Simulation summary

the 180° domain wall on (10-10) in wurtzite SiC, the zigzag inversion boundary IDB*, at +2% biaxial strain across the polar axis | r²SCAN (remark: not checked against measurements) | EDW: 420.6 mJ/m² | energy barrier for domain-wall motion by one step, per unit area: 919.2 mJ/m² | ΔP across the domain wall: 366.5 μC cm⁻²
180° DW on (11-20) in wurtzite-type AlN, inversion domain boundary of armchair type, +5% equibiaxial strain ⊥ c | LDA on r2SCAN+rVV10 geometries (remark: not checked against measurements) | EDW: 226.5 mJ/m² | energy barrier for domain-wall motion by one step, per unit area: 151.7 mJ/m²
the 180° domain wall on (010) in polar orthorhombic (Pca21) ZrO2, with the tetragonal pattern kept and the polar layers shifted by half a cell, strained across the polar axis by 0% along a and -3% along b | LDA on r2SCAN+rVV10 geometries (remark: not checked against measurements) | EDW: 369.9 mJ/m² | barrier for the whole wall to move one step, with oxygen staying in its cation tetrahedron: 57.8 mJ/m²
180° DW on (11-20) in wurtzite-type MgS, armchair-oriented inversion boundary | r²SCAN (remark: not checked against measurements) | EDW: 97.1 mJ/m² | energy barrier for domain-wall motion by one step, per unit area: 104.1 mJ/m² | ΔP across the domain wall: 108.9 μC cm⁻²
the 180° domain wall on (21-30) in wurtzite MgTe, an IDB* with a kink every 2½ cells, whose step moves those kinks | r²SCAN (remark: not checked against measurements) | EDW: 75.4 mJ/m² | energy barrier for domain-wall motion by one step, per unit area: 55.8 mJ/m² | ΔP across the domain wall: 86.9 μC cm⁻²
180° DW on (10-10) in wurtzite-type Zn0.500Mg0.500O, zigzag inversion domain wall IDB*, one random distribution of the alloying elements, 216 sites in the model | r2SCAN on r2SCAN+rVV10 geometries (remark: not checked against measurements) | EDW: 146 mJ/m² | mean barrier for sideways motion of the flat domain wall by one step: 205 mJ/m²
180° DW on (10-10) in wurtzite-type GaN, zigzag IDB*, -2% biaxial strain in the c-plane | PBEsol (remark: not checked against measurements) | EDW: 357.8 mJ/m² | energy barrier for domain-wall motion by one step, per unit area: 632.3 mJ/m² | ΔP across the domain wall: 284.2 μC cm⁻²
the 180° domain wall on (31-40) in wurtzite CuBr, an IDB* with a kink every 3½ cells, whose step moves those kinks, at +3% biaxial strain across the polar axis | PBEsol (remark: not checked against measurements) | EDW: 16.3 mJ/m² | energy barrier for domain-wall motion by one step, per unit area: 23.1 mJ/m² | ΔP across the domain wall: 54.2 μC cm⁻²
180° DW on (10-10) in wurtzite-type Al0.917B0.083N, zigzag inversion domain wall IDB*, one random distribution of the alloying elements, 216 sites in the model | HSE06 on r2SCAN+rVV10 geometries (remark: not checked against measurements) | EDW: 234 mJ/m² | mean barrier for sideways motion of the flat domain wall by one step: 507 mJ/m²
180° DW on (31-40) in wurtzite-type CdSe, kinked IDB*, kink spacing 3½ cells, migrating by kink motion, +3% biaxial strain perpendicular to the polar axis | PBEsol (remark: not checked against measurements) | EDW: 77.7 mJ/m² | energy barrier for domain-wall motion by one step, per unit area: 36.1 mJ/m² | ΔP across the domain wall: 90.6 μC cm⁻²
180° DW on (11-20) in wurtzite-type InN, inversion domain boundary of armchair type, +2% equibiaxial strain ⊥ c | r2SCAN+rVV10 (remark: not checked against measurements; one structure has almost no gap) | EDW: 230.8 mJ/m² | energy barrier for domain-wall motion by one step, per unit area: 160.0 mJ/m²
180° DW on (10-10) in wurtzite-type CuI, zigzag IDB*, -3% biaxial strain in the c-plane | HSE06 on r2SCAN+rVV10 geometries (remark: not checked against measurements; sensitive to the k-mesh; a lower form on the path isn't counted) | EDW: 81.5 mJ/m²
180° DW on (11-20) in wurtzite-type Al0.667Gd0.333N, armchair domain wall, single random-alloy snapshot (240 sites) | PBEsol on r2SCAN+rVV10 geometries (remark: not checked against measurements) | EDW: 200 mJ/m² | mean barrier for sideways motion of the flat domain wall by one step: 163 mJ/m²
180° DW on (10-10) in wurtzite-type Al0.917Lu0.083N, zigzag inversion domain wall IDB*, one random distribution of the alloying elements, 216 sites in the model | LDA on r2SCAN+rVV10 geometries (remark: not checked against measurements) | EDW: 213 mJ/m² | mean barrier for sideways motion of the flat domain wall by one step: 502 mJ/m²
180° DW on (21-30) in wurtzite-type AlP, IDB*-type boundary kinked every 2½ cells, advancing by displacement of its kinks | LDA on r2SCAN+rVV10 geometries (remark: not checked against measurements) | EDW: 238.9 mJ/m² | energy barrier for domain-wall motion by one step, per unit area: 155.6 mJ/m²
180-degree domain wall lying in (100) in ferroelectric Pca21 HfO2, same tetragonal pattern in both domains, no polar-layer offset, +1.5% strain along a and 0% along b, both perpendicular to the polarization | PBEsol (remark: not checked against measurements) | EDW: 238.2 mJ/m² | barrier for the whole wall to move one step, with oxygen staying in its cation tetrahedron: 126.6 mJ/m² | polarization jump across the domain wall, O kept within its cation tetrahedron: 102.9 μC cm⁻²